Simulation summary

crystal; symmetry; case; theory; remark; result
Sc₅SiS₄; I4/m; -; PET-OMAD-S (machine-learned potential); -; bulk modulus 98 GPa
ScGe₂ (scandium digermanide); Cmcm; -; HISS; -; volume 18 Å³ per atom
L12 PdCu3; Pm-3m; -2% uniaxial strain along [001]; DFT (r2SCAN); -; "density of states within about 0.2 eV of the Fermi level 0.356 states/eV per atom; mean Fermi velocity 7.371 10⁵ m/s; energy relative to the unstrained cell 1.460 meV/atom; uniaxial stress, positive in tension -1.608 GPa"
V₂Mo₂Se₃Te₅; Cm; 8 GPa; DFT (LDA); -; theoretical band gap 0.0 eV
NbCu₇; Fm3̄m; -; OFR2; -; magnetic moment 0.2 μB per atom
KSbF6; Fm-3m; +1% uniaxial strain along [001]; DFT (PBEsol); -; electron effective mass 1.12 electron masses
Ta₂WCo₅; Pmmm; -; WC; doubtful: it includes the strain energy of another functional's geometry; formation energy -0.1 eV per atom
VSn₃Se₈; P3̄m1; ε_biax = -2.25% in the (0001) plane; r2SCAN+SOC; -; magnetic moment 0.1 μB per atom
MgTl₂CdF₆; P4/mmm; 12 GPa; hybrid DFT (HSE06); -; change in volume -12.11 %
ScRuZn₅; P4/mmm; ε_biax = -2.4% in the (001) plane; DFT (LDA); -; density of states within about 0.2 eV of the Fermi level 0.643 states/eV per atom
ErMoO₄; I4₁/amd; -; MACE-MPA-0 (machine-learned potential); -; volume 15 Å³ per atom
HfZr₂S₃Se₃; Cm; (001) plane strained biaxially by +1.6%, remaining dimensions unchanged; r2SCAN+D3(BJ); doubtful; electron effective mass 0.71 electron masses
Rb₂AgRhF₆; Fm3̄m; -; PBEsol+DMFT; -; "largest lasting moment of a d shell in the paramagnet 0.013 μB; largest instantaneous moment of a d shell 0.812 μB"
Cr₂Ir; Cmcm; (001) plane strained biaxially by +3%, remaining dimensions unchanged; DFT (PBEsol); -; theoretical band gap 0.0 eV
MnCo2Ga3; P4/mmm; -; BEEF-vdW; doubtful: it includes the strain energy of another functional's geometry; formation energy -0.2 eV per atom
K2PbCd2Te4; C2/m; -2% uniaxial strain along [100]; DFT (PBEsol); -; volume 34 Å³ per atom
NaCaInF6; P3; -; RPA@r2SCAN; -; formation energy -3.3 eV per atom
KCs₃I₄; Cmmm; -; SevenNet-0 (machine-learned potential); without LO-TO splitting; highest zone-center phonon 80 cm⁻¹
Ti₃Pt₂NiSi₃; P3m1; uniaxial strain ∥ [112̄0]: -1%; DFT (r2SCAN); -; "lattice constant a 4.080 Å; lattice constant c 10.02 Å; density 7.830 g/cm³; mean distance to the nearest neighbour 2.453 Å; shortest distance from Ni to its first shell of neighbours 2.380 Å; longest distance from Ni to its first shell of neighbours 2.483 Å"
KAlSe₂O₈; P3̄m1; 8 GPa; hybrid DFT (HSE06); -; "theoretical smallest direct gap 5.427 eV; median energy of the optical transitions 13.28 eV"
W₂Co₈NiGa; P3m1; -; DFT (PBEsol); -; volume 11 Å³ per atom
CoPt₃GeSi₃; Pm; -; DFT (PBEsol); -; formation energy -0.7 eV per atom
Sc₆IrCo; I4/mmm; -; DFT (PBEsol); -; "density 5.413 g/cm³; mean distance to the nearest neighbour 2.830 Å; lattice constant a 4.475 Å; lattice constant c 15.96 Å; mean distance from the Sc site to its first shell of neighbours 3.180 Å"
Mn₃Co₄Ga; P4/mmm; -; DFT (r2SCAN); -; largest spin moment on one atom 3.113 μB